Calculated properties

## Ag, (110) surface plane, 4.2-Å-thick slab
SCC-DFTB (tight binding) results
γ_surf: 1.27 J m-2
experiment: Ag (Fm-3m): mean surface energy 1.14 J/m² (crystal-vapor)

## tetragonal LaSi₂TaO₈ (I-4m2, #119)
SevenNet-0+D3(BJ) (machine-learned potential) results
bulk elastic modulus: 191 GPa

## PbF2 (Fm-3m), (111) surface, 13.8 Å film
LDA results
conduction band minimum below the vacuum level: 2.97 eV

## monoclinic HfZrGe₂O₈ (Pm, #6)
PBEsol results
effective mass of electrons: 0.76 mₑ

## cubic BaF₂, V_{F}⁰, 24-atom host supercell
PBE results
maximum local spin moment: 0.028 Bohr magnetons

## Hf2ZrS2Se4 (P3m1)
PET-OMat-S+D3(BJ) (machine-learned potential) results
elastic stiffness coefficient c44: 15.79 GPa
ν_VRH: 0.221

## monoclinic Zn₃Si₂GeN₆ (C2/m, #12)
PBEsol results
speed of sound (longitudinal, polycrystalline): 7.847 km/s
transverse elastic wave velocity in the polycrystal: 4.271 km/s
θD from elastic constants: 685.0 K

## tetragonal In₃AsP₂ (P4mm, #99), (110) surface plane, 8.5-Å-thick slab
PBEsol results
WF: 4.36 eV

## Zn6Se3Te2S (P1)
MACE-MPA-0 (machine-learned potential) results
bulk elastic modulus: 60 GPa

## rhombohedral InSc₂AlO₆ (R3, #146)
LDA results
bulk elastic modulus: 202 GPa

## cubic RuTeSe (P2₁3, #198)
PET-OMat-S (machine-learned potential) results
E_form: -0.36 eV per atom

## In3GaSb3N (Pm)
r2SCAN results
remark: doubtful: it includes the strain energy of another functional's geometry
alloy formation enthalpy from the Pm parent compounds In₃GaN₄ and In₃GaSb₄: 183.7 meV/atom

## Ge₄P₂BrCl, C_{P} (site 1 of 2) in a sheet, 12.5% C doping
PBE results
calculated largest Eg near the Fermi energy: 0.958 eV
calculated energy of the lowest unoccupied state relative to the highest occupied state: 0.000 eV

## beta-Si₃N₄, Al_{Si}, 1 out of 12
PBE results
remark: doubtful: the moment doesn't fit the electron count, so bands are partly filled on this k-mesh
M_tot per cell: 0.778 Bohr magnetons
maximum local spin moment: 0.203 Bohr magnetons

## rhombohedral LiH (R-3m, #166), Mn_{Li}, -2.4% biaxial strain in the (111) plane, 1/27 doping
PBEsol results
calculated largest Eg near the Fermi energy: 1.976 eV
calculated energy of the lowest unoccupied state relative to the highest occupied state: 0.810 eV

## Hf3ZrS4Se4 (P3m1)
PET-OMat-S (machine-learned potential) results
remark: doubtful: it includes the strain energy of another functional's geometry
E_form: -1.44 eV per atom

## Si, (110) surface plane, d_slab = 3.8 Å, hydrogen termination
revTPSS results
calculated smallest direct gap: 2.215 eV
experiment: bulk Si (Fd-3m): smallest direct gap 3.5 eV (single crystal, approximate)

## Te5Se (C2), Sb substituting for Se, 1 in 6
rev-vdW-DF2 results
remark: doubtful: it includes the strain energy of another functional's geometry
ΔE_sub: -0.05 eV

## cubic Ca₂OsH₆ (Fm-3m, #225)
MACE-MPA-0+D3(BJ) (machine-learned potential) results
E_form: -0.71 eV per atom

## C15 KBi₂, V_{Bi}⁰, 24-atom host supercell
PBEsol results
remark: doubtful: the k-mesh, or the interpolation on it, may be too coarse
near-Fermi-level density of states (DOS, window half-width ≈ 0.4 eV): 0.296 states/eV per atom

## hexagonal TiSiC₂ (P6₃mc, #186), Cᵢ⁰, 32-atom host supercell
PBE results
largest atomic shift in the host crystal: 0.513 Å

## rhombohedral HfTa₄C₅ (R-3m, #166), Zr_{Hf}, 1 out of 4
r2SCAN results
ΔE_sub: 0.16 eV

## orthorhombic HfTiNb₂Ge₈ (C222, #21)
PET-OMat-S (machine-learned potential) results
bulk elastic modulus: 126 GPa

## HfTiO4 (P-421m), neutral Li interstitial, 24-atom cell, from the pure elements
LDA results
remark: doubtful: it includes the strain energy of another functional's geometry
defect formation energy: -1.76 eV

## trigonal SrMg₂As₂ (P-3m1, #164), (0001) biaxial strain ε∥ = -3%, ordered-cell indexing
WC results
calculated largest Eg near the Fermi energy: 1.245 eV
calculated energy of the lowest unoccupied state relative to the highest occupied state: 1.245 eV

## NaLaZr2O6 (Imm2)
mBJ results
remark: doubtful
harmonic mean of the directional hole effective masses: 2.304 mₑ

## GeSb₂S₂Te₂, 2D sheet
LDA results
remark: doubtful
conduction band minimum below the vacuum level: 4.90 eV

## AuCuSn2 (P-3m1), (10-10) surface, 11.2 Å film
PBE results
γ_surf: 0.63 J m-2

## trigonal Se (P3₁21, #152)
r²SCAN+D3(BJ) results
calculated largest Eg near the Fermi energy: 0.666 eV
calculated energy of the lowest unoccupied state relative to the highest occupied state: 0.666 eV
experiment: band gap 1.84 eV (gray, helical chains)

## tetragonal ordered Si₀.₅Ge₀.₂₅Sn₀.₂₅ (P-4m2, #115), Mg_{Sn}, 12.5% Mg-doped, under +2% (001) epitaxial strain
PBE0 results
remark: doubtful
M_tot per cell: 0.249 Bohr magnetons
maximum local spin moment: 0.012 Bohr magnetons

## monoclinic HfSnSe₄ (P2/m, #10)
r2SCAN results
remark: doubtful: it includes the strain energy of another functional's geometry
E_form: -0.92 eV per atom

## orthorhombic CdHgZnTe₃ (Imm2, #44)
PBE+D3(BJ) results
remark: doubtful: the gap is so narrow that the bands may be crossed or inverted
calculated smallest direct gap: 0.120 eV